compound, case, functional, remark, result, measured
Ag(111)/W-terminated W2B(001) stack, -, r²SCAN+rVV10, -, reversible work per unit area to separate the interface into two free surfaces 3.22 J/m²; work of adhesion Wad (at most 2γ_metal) 2.48 J/m²; θc 0 °; vertical distance across the interface 2.39 angstrom, -
film of orthorhombic SrSnO3(010) on tetragonal Si3Ge(110) [diamond structure (100)], -, r²SCAN+rVV10, -, minimum atom–atom distance between film and substrate 1.73 angstrom; interfacial dipole shift -0.94 eV, -
trigonal SiO2(10-10) deposited on hexagonal GaN(10-10), -, r²SCAN+rVV10 with HSE06 band edges, -, valence band offset of SiO2 with respect to GaN -1.56 eV; conduction band offset of SiO2 with respect to GaN 3.10 eV, "the interface of GaN with SiO2: conduction band offset 3.6 eV (SiO2's edge is the higher, plasma oxidation of Si, XPS); the interface of SiO2 with GaN (2H): valence band offset 2 eV (GaN's edge is the higher, (0001) face)"
film of fcc Pt(100) on cubic ZnSe2(100), -, r²SCAN+rVV10, -, minimum atom–atom distance between film and substrate 2.41 angstrom; interfacial dipole shift 0.61 eV, -
Ba/ZrO2 interface, -, DFT-r2SCAN, a learned potential made the glass, separated-electrode WF 2.359 eV, -
P63/mmc La(0001) on Fm-3m LaN(100), -, r²SCAN+rVV10 with HSE06 band edges, this method failed a lab check: a barrier's change between two metals on one substrate, φBn -0.58 eV; φBp 1.22 eV, -
Pd(111)/TaN-terminated Ta2N(11−21) stack, -, r²SCAN+rVV10, -, vertical distance across the interface 2.10 angstrom, -
Pd(001) on YVO4(100) (zircon structure), -, r²SCAN+rVV10 with HSE06 band edges, -, φBn 0.78 eV, -
amorphous Sr0.6Ti0.4O1.4 on GaN, -, r²SCAN with hybrid band edges, a learned potential made the glass; this method failed a lab check: barrier for electrons, conduction-band offset ΔEc (Sr0.6Ti0.4O1.4 relative to GaN) 1.812 eV, -
"Te in place of Si at the interface of SiO2 on Si(001), graded model", 1.69×10¹⁴ per cm², DFT-r2SCAN, another sort of site lies lower; energies inside the oxide are probably several eV too high; a lone dopant may differ; an idealized interface; this method failed its lab check, "site energy when replacing silicon in the interior of SiO2, with the main interface site taken as zero 6.26 eV; site energy when replacing oxygen in the interior of SiO2, with the main interface site taken as zero -0.23 eV", -
P4/nmm LiOH(001) on Fd-3m Ge(100), -, r²SCAN+rVV10, -, work per unit area to separate the interface into two free surfaces 0.20 J/m²; minimum atom–atom distance between film and substrate 2.59 angstrom; interfacial dipole shift -0.61 eV, -
In on Ga2AsP(110), -, r²SCAN with HSE06 band edges, this method failed a lab check: a barrier's change between two contacts on one III–V crystal; this method failed a lab check: a barrier's change between two nitrides or other such compounds on Si or Ge, φBn 1.33 eV; φBp 0.48 eV, -